First-principles data

| Compound | Symmetry | System | Functional | Remark | Result |
|---|---|---|---|---|---|
| ionizing electron–WO(NH2)2 collision in the gas phase that yields the WO(NH2) cation, a neutral NH2 fragment and 2 free electrons | - | - | r2SCAN-D4//ωB97X-D3(BJ) | not checked against measurements; a ground state's spin is unsure | reaction threshold energy from thermochemistry at 0 K 12.02 eV |
| NH2 adsorbed on Ru(0001) precovered with 2.0 tmm per nm² | - | 1.02 nm² cell, tmm: trimethylenemethane | optB88-vdW//rev-vdW-DF2 | the same calculation in rev-vdW-DF2 missed its lab check on clean surfaces | reaction energy of formation from gaseous NH3 and gaseous H2 -0.64 eV; change in adsorbate binding energy from the clean surface (positive = weakened, negative = strengthened) 0.10 eV |
| gaseous Co(PF3)2 | - | name: bis(trifluorophosphine)cobalt | ωB97M-V//ωB97X-D3(BJ) | not checked against measurements; the double hybrid and the other functionals disagree | ionisation energy (vertical) 7.39 eV; adiabatic IP 6.48 eV |
| wurtzite CdSe | - | point defect Fe_Cd, at the chemical-potential limit giving the lowest formation energy, Δμ(Fe) = 0 eV, Δμ(Cd) = -0.67 eV (elemental references) | r2SCAN+rVV10 with HSE06 band edges | not checked against measurements | energy of formation for net charge +1 with the electron chemical potential at the VBM -0.41 eV; energy of formation for net charge 0 with the electron chemical potential at the VBM 0.41 eV; energy of formation for net charge -1 with the electron chemical potential at the VBM 2.72 eV; formation energy with the Fermi level at midgap 0.38 eV |
| bare C54-TiSi2(001) | - | reaction Hf(NMe2)4 → Hf(NMe2)3* + NMe2* (Hf(NMe2)4 = tetrakis(dimethylamido)hafnium) at a full inhibitor layer of acetic acid (bound by AcOH → C2H3O2* + H*; 3.2 per nm²), less one molecule per cell,, 1.57 nm² cell, gas at 10 Pa | transition-state theory on r2SCAN+rVV10 | not checked against measurements; no saddle was found; other bonds change too; the product can fall back, so it assumes a further step that takes 1 s; the products lie above the transition state; the slab has a lower form; with estimated vibrations | log10 of the site-normalized net reaction rate in s⁻¹ at 150 °C, with competing channels neglected -20.9; log10 of the site-normalized net reaction rate in s⁻¹ at 250 °C, with competing channels neglected -20.4; log10 of the site-normalized net reaction rate in s⁻¹ at 350 °C, with competing channels neglected -20.2 |
| amorphous 2:1:1 indium-gallium-zinc oxide | - | In atom (bonded to 6 O at 2.07 to 2.45 Å), defect-free, melt-quenched sample 6 | r2SCAN with semicore states | such values missed their lab check, which had only other elements; a learned potential made the glass; the sign means little, as η is near 1 | quadrupole coupling constant C_Q of ¹¹⁵In 216 MHz |
| bare rutile SnO2(110) | - | ordered monolayer of the thiol C4H10S (R-SH → RS* + H*, R = butyl, H* on a surface anion), 4.66 molecules per square nanometre, with 2 in the computational cell | rev-vdW-DF2 | this kind of calculation missed its lab check; sensitive to the slab's thickness; such changes were mostly too negative; the slab's gap closes, so charge may pass between its sides | coating-induced vacuum level shift without band bending -2.52 eV |
| hexagonal La2O3 | - | point defect Rh_La | r2SCAN | - | Q_Bader(Rh), q = +5 1.95 e; Q_Bader(Rh), q = +3 1.97 e; Q_Bader(Rh), q = +2 1.80 e; Q_Bader(Rh), q = +1 1.45 e; Q_Bader(Rh), q = 0 1.18 e; Q_Bader(Rh), q = -1 0.87 e |
| TiAlN2 | I41/amd | Mo on Ti's site, an ordered alloy | RPBE on r2SCAN geometries | not checked against measurements | solution energy of Mo relative to bulk Mo and bulk Ti 2.64 eV |
| monoclinic (P21/c) Hf0.5Zr0.5O2 with La on 3.12% of the cation sites, Al on 3.12% of the cation sites and compensating vacancies on 1.56% of the O sites | - | stress-free, one quasi-random Hf15Zr15LaAlO63 cell | r2SCAN+rVV10 | - | mean Bader net atomic charge on lanthanum 2.13 e; mean Bader net atomic charge on hafnium 2.72 e; mean Bader net atomic charge on zirconium 2.68 e; mean Bader net atomic charge on aluminum 2.60 e; mean Bader net atomic charge on oxygen -1.36 e |
| F_O in a-InGaZnO4 (cooling rate 270 K/ps) | - | EF at the CBM, chemical potentials referenced to ½F2 and ½O2 | DD-PBE0 | a learned potential made the glass; not checked against measurements | standard deviation of the defect formation energy across sites (q = +1) 0.38 eV |
| the aqueous cleavage of the Si-O bond of Si(NH2)3-OSiH3 (a cluster model of silicon oxynitride) by water (helped by H3PO4) | - | 3 further explicit waters, etchant at 1 mol/L, an alternative to the lowest path found, associative path | ωB97M-V/SMD//B3LYP-D4 | this method missed its lab check | Gibbs free energy barrier at 25 °C (largest rise from the reactants or any preceding minimum) 100.2 kJ/mol |